DFT results

DFT (r2SCAN) run on BN (space group F-43m), Co on B's site, in its lowest form at each charge (remark: not checked against measurements) finished: relaxation volume for q = -1, EF at the VBM = 9.7 Å³, relaxation volume at charge -1, Fermi level at the bottom of the conduction band = 9.2 Å³, strain derivative of the defect formation energy, dE_f/dε, for biaxial tension in the (001) plane, q = -1, EF at the VBM = -373 meV/%, linear coefficient of E_f(ε) for uniaxial stress in the [110] direction, ε > 0 in tension, charge state -1, εF at the VBM = -188 meV/%
scalar-relativistic r²SCAN run on copper–zirconium neutral-atom pair in isolation, b = 0 trajectory on the lowest electronic state found, as a function of relative translational energy (remark: not checked against measurements; r2SCAN's free Zr atom has a configuration that isn't the lowest in CCSD(T)) finished: distance of closest approach at 1 eV = 1.817 Å, distance of closest approach at 3 eV = 1.703 Å, distance of closest approach at 10 eV = 1.500 Å, distance of closest approach at 30 eV = 1.280 Å, distance of closest approach at 100 eV = 1.027 Å, distance of closest approach at 300 eV = 0.808 Å
ωB97X-D3(BJ) run on gaseous HfCpF3⁻, doublet, anion of: (cyclopentadienyl)trifluorohafnium (remark: the ion is at best metastable) finished: lowest Hirshfeld atomic spin density among the F atoms = 0.02, maximum Hirshfeld spin population ρs(F) = 0.03
optB88-vdW//rev-vdW-DF2 run on dissociation of adsorbed CH₃C(CH₂)CH₃ into adsorbed CH₃C(CH₂)CH₂ and H on Cu(111) (remark: the same calculation in rev-vdW-DF2 missed its lab check) finished: ETS − EIS, with the adsorbed reactant as initial state = 1.19 eV, energy of the activated complex relative to the reactant in the gas phase = 0.59 eV
transition-state theory on r²SCAN+rVV10 run on hydroxylated m-ZrO₂(1̄11) with 4.5 × 10¹⁴ bridging OH/cm², reaction [C4H9S]* + MoO2Cl2 → Cl* + [C4H9S]MoO2Cl at a full inhibitor layer of butanethiol (bound by BuSH + OH* → C4H9S* + H2O; 3.0 per nm²), less one molecule per cell,, supercell area 1.33 nm², p_gas = 10 Pa (remark: not checked against measurements; no saddle was found; the adsorbed product is only the whole precursor, with a bridging ligand; the products lie above the transition state; with estimated vibrations) finished: log10 of the net rate per site in s⁻¹ at 250 °C, for this reaction in the absence of competing ones = -2.8, log10 of the net rate per site in s⁻¹ at 400 °C, for this reaction in the absence of competing ones = 2.4, log10 of the net rate per site in s⁻¹ at 550 °C, for this reaction in the absence of competing ones = 4.1
r²SCAN+rVV10 run on amorphous SiO2 with 4.1 OH per nm², reaction O-H* + LaCp3 → O-La(C5H5)2* + CpH (LaCp3 = tris(cyclopentadienyl)lanthanum), 1.45 nm² cell (remark: not checked against measurements; one patch of a glass that a learned potential made; the slab has a lower form) finished: ΔE_rxn (separated reactants → adsorbed products) = -1.57 eV, reaction energy to the fully separated products, referenced to the separated reactants = -0.90 eV, energy required to desorb the gaseous product = 0.67 eV
HSE06 (partly with r²SCAN force constants) + T-matrix and Boltzmann transport run on MgO (space group Fm-3m), interstitial As, charge +3, no free-carrier scattering, 1e20 defects/cm³ (remark: the same calculation in r2SCAN missed its lab check on dopants that give free carriers; the defect's scattering is probably a little low) finished: lattice thermal conductivity at 300 K with a boundary scattering length of 20 nm = 12.6 W m-1 K-1, lattice thermal conductivity at 300 K with a boundary scattering length of 100 nm = 17.3 W m-1 K-1, lattice thermal conductivity at 300 K with a boundary scattering length of 1000 nm = 22.3 W m-1 K-1
PBE0-D3(BJ)//ωB97X-D3(BJ) run on gas-phase dissociative ionization e⁻ + Ta(vinyl)F4 → Ta(vinyl)F3⁺ + F + 2 e⁻ (remark: not checked against measurements) finished: thermodynamic threshold (T = 0 K) = 12.80 eV
ωB97M-V//ωB97X-D3(BJ) run on gaseous ZnCl(py), name: chloro(pyridine)zinc (remark: not checked against measurements) finished: adiabatic electron affinity EA_ad (anion fragments into a weakly bound complex) = 1.82 eV
ωB97M-V//ωB97X-D3(BJ) run on gas-phase O-loss channel [GeOF₂]⁺ → [GeF₂]⁺ + O (remark: not checked against measurements; unsure, as CCSD(T) disagrees) finished: dissociation energy (T = 0 K) = 2.89 eV
r²SCAN + a Boltzmann size-effect model run on RhTe (rhodium monotelluride) (space group P6₃/mmc), single-crystalline, (101̄1) top surface, in-plane current with I ⟂ [1̄21̄0], specularity parameter p = 0 at all surfaces (remark: not checked against measurements; its bulk resistivity comes from a calculation that missed its lab check) finished: thin-film resistivity at 295 K and 5 nm thickness = 29.7 μΩ cm, thin-film resistivity at 295 K and 10 nm thickness = 25.7 μΩ cm, thin-film resistivity at 295 K and 20 nm thickness = 23.8 μΩ cm
PBEsol ΔSCF on r²SCAN+rVV10 geometries run on clean Si(100)-p(2×2) with buckled dimers, N atom (in C6H16NSi; bonded to 2 C and Si, and to Si of the surface) of reacted SiH3(NiPr2) (split into C6H16NSi (on Si) and H (on Si)), adsorbed at a surface density of 0.85 × 10¹⁴ per cm² (remark: its lab check passed, but had no case like this; other products may be lower) finished: N 1s XPS peak position on a binding-energy scale zeroed at the adsorbate-free surface's vacuum level and calibrated with one measured line = 405.03 eV
DD-PBE0 on r²SCAN geometries run on an extra Cu atom in amorphous SiO2 of ordinary density, built by bond switching, mean over cells' lowest sites (remark: not checked against measurements; the glass is a bond-switching model) finished: transition level ε(2+/1+) measured from the VBM = 3.44 eV, transition level ε(1+/1-) measured from the VBM = 7.41 eV
HSE06 ΔSCF on r²SCAN+rVV10 geometries run on pristine am-InGaZnO₄ surface, surface O atom (bonded to Ga, Zn and In, and to Hf of the adsorbate; 1.7 Å below the adsorbate-free surface's top heavy atom) beside intact adsorbed Hf(NMe2)4, adsorbed at a surface density of 0.86 × 10¹⁴ per cm² (remark: its lab check passed, but had no case like this; one small patch, and a learned potential made the glass; partly dissociated, with a bond stretched by over 18%) finished: O 1s XPS peak position on a binding-energy scale zeroed at the adsorbate-free surface's vacuum level and calibrated with one measured line = 536.01 eV, XPS chemical shift of O 1s from the substrate component = -0.04 eV
LC-ωPBE-D3(BJ)/SMD//B3LYP-D4 with no outer waters run on aqueous half-reaction [Ti(OH)4(H2O)2] + H⁺ + e⁻ ⇌ [Ti(OH)3(H2O)3] (remark: the same calculation in ωB97M-V/SMD missed its lab check; the method's mean absolute error on like measurements is 0.44 V) finished: standard half-cell reduction potential versus SHE = -0.25 V
PBEsol at r²SCAN's lattice run on wurtzite ZnO (space group P63mc), N on O's site next to a vacancy of O, charge -1, Cs symmetry finished: average N–Zn bond length over 4 bonds to the defect N = 1.915 Å
DFT-PBEsol run on Σ11 (441)/(-2-25)[1-10] asymmetric tilt grain boundary in CsCl-type NiAl (remark: not checked against measurements) finished: σGB (grain boundary energy) = 0.991 J m⁻²
r²SCAN+rVV10 run on polar Pca2₁ HfO₂ containing Mg on 3.12% of cation sites together with compensating O-site vacancies on 1.56% of O sites, in-plane lattice fixed to the polar phase's (111) plane at -3% biaxial strain, most stable orientation of this phase, one Hf₃₁MgO₆₃ special quasirandom structure finished: average Bader charge of Mg = 1.76 e, average Bader charge of Hf = 2.72 e, average Bader charge of O = -1.37 e
DFT (r2SCAN) run on heavily doped Ge (Fd-3m) with Al substituting for 0.463% of the host atoms (2.0×10²⁰ cm⁻³), periodic charge-neutral doping, pristine r2SCAN lattice constants, SOC not included, using the L-valley conduction band edge (remark: the same calculation in HSE06 missed its lab check) finished: doping-induced increase in optical bandgap = 0.340 eV, optical effective mass of holes m*_opt = 0.261 m_0, unscreened plasma energy ħω_p = 1.03 eV
HSE06-D3(BJ)//r²SCAN+rVV10 run on chlorine-terminated Ge(001)-2×1 surface, reaction SiH4(g) + Cl* → SiH3* + HCl(g) (exchange with a surface group; the two bonds swap partners) at a surface Ge atom, periodic surface cell, 2.56 nm² (remark: not checked against measurements) finished: adsorption energy prior to reaction, negative for binding = -0.17 eV, reaction energy with both reactants and products at infinite separation = 0.03 eV, E(adsorbed products) − E(separated reactants), before desorption = -0.09 eV, energy of desorption of the gaseous product = 0.13 eV
HISS run on an O vacancy with added F near the interface of amorphous SiO2 on amorphous InGaZnO4 (model 2), 0.4 Å into the amorphous SiO2 from interface 1 (remark: one site in one model; shallow levels aren't counted; includes a wider rearrangement of the stack) finished: stable charge state across the a-InGaZnO₄ band gap = 1 e
ωB97X-D3(BJ) run on gaseous Mo(CO)4(NMe3), name: tetracarbonyl(trimethylamine)molybdenum finished: zero-point energy correction = 4.281 eV
HSE06-D3(BJ)//r²SCAN+rVV10 with a ωB97M-V cluster correction run on (0001) surface of β-Si₃N₄ terminated by OH (6.0 nm⁻²) and NH (6.0 nm⁻²), etch step (*N)2(*NH)SiF + HCl(g) → (*N)2SiClF···*NH2 (HCl adding across the Si-N back bond (to *NH)), supercell cross-section 1.50 nm² (remark: not checked against measurements; the surface is metastable, as it has a lower form) finished: pre-reaction adsorption energy (negative = favorable) = -0.23 eV, E(product) − E(separated reactants) = 0.89 eV
RPBE//rev-vdW-DF2 run on the reaction Ti(N(CH3)2)2Cl2(g) + 5/2 [AlI3]2(g) + 13/2 H2(g) → Al3Ti(s) + 2 AlCl(g) + 2 CH3NCH2(g) + 15 HI(g) (remark: this method missed its lab check, putting depositions too far uphill) finished: reaction energy from total electronic energies = 19.68 eV, Gibbs free energy change at 200 °C for gaseous reactants and products each at 1 bar = 12.41 eV, Gibbs free energy change at 300 °C for gaseous reactants and products each at 1 bar = 11.09 eV, Gibbs free energy change at 400 °C for gaseous reactants and products each at 1 bar = 9.79 eV